First-principles data

With scalar-relativistic Hartree-Fock, we obtain for the isolated neutral S–Ba diatomic system (lowest electronic state found, relative to the separated-atom limit) (remark: not checked against measurements) an interatomic potential at 2 Å of 1.454 eV and an interatomic potential at 2.2 Å of -1.133 eV. With scalar-relativistic r2SCAN, we obtain for an isolated pair of neutral Ne and Na atoms (lowest electronic state found, relative to the separate atoms) (remark: not checked against measurements) an interatomic potential at 0.35 Å of 787.0 eV, an interatomic potential at 0.4 Å of 553.8 eV, an interatomic potential at 0.45 Å of 399.7 eV, an interatomic potential at 0.5 Å of 295.9 eV, an interatomic potential at 0.6 Å of 175.4 eV and an interatomic potential at 0.7 Å of 116.2 eV. Calculations on an isolated pair of neutral Rb and Rh atoms (lowest electronic state found, relative to the separate atoms) with scalar-relativistic r2SCAN (remark: not checked against measurements) yield an interatomic potential at 1.3 Å of 44.87 eV, an interatomic potential at 1.4 Å of 27.71 eV, an interatomic potential at 1.5 Å of 16.69 eV, an interatomic potential at 1.6 Å of 9.642 eV, an interatomic potential at 1.8 Å of 2.479 eV and an interatomic potential at 2 Å of 0.015 eV. Calculations on the isolated neutral N–Re diatomic system (lowest electronic state found, relative to the separated-atom limit) with scalar-relativistic LDA (remark: not checked against measurements; lacks spin-orbit coupling, which matters here) yield an interatomic potential at 0.8 Å of 131.1 eV, an interatomic potential at 0.9 Å of 71.93 eV, an interatomic potential at 1 Å of 37.85 eV, an interatomic potential at 1.1 Å of 17.93 eV, an interatomic potential at 1.2 Å of 6.043 eV and an interatomic potential at 1.3 Å of -1.119 eV.